At the r2SCAN level, ZnCu [Fd-3m] shows a density of states N(E) averaged over approximately E_F ± 0.4 eV of 0.261 states/eV per atom. At the PBEsol level, Pt2NiCu4 [C2/m] shows a volume per atom of 12.5 Å3/atom. At the CAM-B3LYP level, neutral v_Se (next to 2 Bi, 3 In and 1 La) in LaIn2BiSe4 [P2/m] (calculated in a cell of 32 atoms) (remark: doubtful: differences from other cells or methods may come from unequal k-meshes, smearings or other settings) shows a calculated width of the largest electronic gap close to E_F of 3.018 eV and a calculated energy gap between occupied and unoccupied states of 3.018 eV. According to MACE-MPA-0 (machine-learned potential), MnCo3Pt7Ni5 [Imm2] has a bulk modulus B of 215 GPa. According to PBEsol, Pd_Rh (site 4 of 4) in Ru2Rh [P3m1] (25% Pd substitution) has a lattice constant a of 2.696 angstrom, a length of lattice vector c of 25.66 angstrom, an average distance from the impurity site to the 12 nearest atoms of 2.709 angstrom and a volume change per atom of 0.662 %. According to PET-OMat-S (machine-learned potential), tetragonal KN3 [I4/mcm] has a bulk modulus B of 20 GPa. In experiments on it, the bulk modulus is 18.6 GPa. At the HSE06 level, Ge_V in aluminum vanadate [F-43m] (1-in-4 replacement) (remark: doubtful: it includes the strain energy of another functional's geometry) shows an energy of substitution of 6.03 eV. According to HSE06, BaDy2NiO5 [Immm] has a magnetization M of 1.33 Bohr magnetons per atom. According to OFR2, neutral Va_O (site 1 of 6) in Ta2NbVO10 [Amm2] (28-atom supercell, referenced to the pure elements) (remark: doubtful: it includes the strain energy of another functional's geometry) has a formation enthalpy of 4.19 eV. According to HSE12s, the (10-10) surface of Nb10Ge7 [P-31m] (13.4 Å film) has a density of states N(E) averaged over approximately E_F ± 0.2 eV of 0.500 states/eV per atom. At the HSE06 level, the (110) surface plane of PtNiSb4 [P2/m] (t_film = 9.5 Å) shows a calculated VBM–CBM gap of 0.00 eV. At the vdW-DF-cx level, Ta3Pd [Pm-3n] shows a density of states N(E) averaged over approximately E_F ± 0.4 eV of 1.014 states/eV per atom.